First-principles data

Ge on Hf's site near the interface of monoclinic HfO2(001) on amorphous SiO2, 0.5 Å into the monoclinic HfO2 from interface 2, at a site bonded to 7 O
functional: HSE06
remark: one site in one model; involves a charge at which the stack's own anions bond to each other; this method missed its lab check
+2/0 transition energy with respect to the valence-band top of monoclinic HfO2: 1.21 eV
energy of the monoclinic HfO2 CBM above the (+2/0) defect transition level: 4.47 eV
(+2/0) charge transition level above the VBM of amorphous SiO2: 1.82 eV
(+2/0) charge transition level below the CBM of amorphous SiO2: 5.65 eV